Calculated properties

CHGNet 0.3.0 (machine-learned potential) run on monoclinic Sn2Cu5S7 (C2), biaxially strained by -1.2% in the (100) plane finished: energy relative to the unstrained cell = 0.676 meV/atom, mean in-plane stress, positive in tension = -0.408 GPa
r2SCAN run on orthorhombic CSi5 (C222), biaxially strained by +1.5% in the (010) plane finished: energy relative to the unstrained cell = 5.171 meV/atom, mean in-plane stress, positive in tension = 3.333 GPa
r2SCAN run on UCo2Ge2 (I4/mmm), +2.4% biaxial strain in the (001) plane, other dimensions held (remark: doubtful) finished: energy relative to the unstrained cell = 14.13 meV/atom, mean in-plane stress, positive in tension = 5.548 GPa
PET-OMat-S (machine-learned potential) run on tetragonal Y3PdZn2 (P4/mmm), ε = +2.4% along [001], all other strain components zero finished: energy relative to the unstrained cell = 3.884 meV/atom, uniaxial stress, positive in tension = 2.228 GPa
PET-OMat-S (machine-learned potential) run on tetragonal Hf8NiCo3 (P4/mmm), biaxially strained by +0.75% in the (001) plane finished: energy relative to the unstrained cell = 1.047 meV/atom, mean in-plane stress, positive in tension = 1.267 GPa
MACE-MPA-0 (machine-learned potential) run on cubic potassium hexabromoosmate(IV) (Fm-3m), under uniaxial strain of -2% in the [111] direction finished: energy relative to the unstrained cell = 0.618 meV/atom, uniaxial stress, positive in tension = -0.299 GPa
PBEsol run on γ-tellurium dioxide, +6.75% [010]/[100] shear strain finished: energy relative to the unstrained cell = 6.181 meV/atom, shear stress = 1.938 GPa
r2SCAN run on monoclinic V4Pd5Pt3 (C2), (001) plane strained biaxially by +4.5%, remaining dimensions unchanged (remark: doubtful) finished: energy relative to the unstrained cell = 77.99 meV/atom
LDA run on orthorhombic HfZr2TiO8 (C222), biaxially strained by +1.5% in the (010) plane finished: energy relative to the unstrained cell = 5.260 meV/atom, mean in-plane stress, positive in tension = 4.303 GPa
PET-OMat-S (machine-learned potential) run on orthorhombic Pd2Ni3GeSi3 (Amm2), +1.2% [010]/[100] shear strain finished: energy relative to the unstrained cell = 0.305 meV/atom, shear stress = 0.598 GPa
r2SCAN run on X2 phase YSO, biaxially strained by +0.5% in the (010) plane finished: energy relative to the unstrained cell = 0.411 meV/atom, mean in-plane stress, positive in tension = 1.291 GPa
PET-OMAD-S (machine-learned potential) run on monoclinic InAl5Sb6 (Pm), biaxially strained by +1% in the (001) plane finished: energy relative to the unstrained cell = 2.103 meV/atom, mean in-plane stress, positive in tension = 1.083 GPa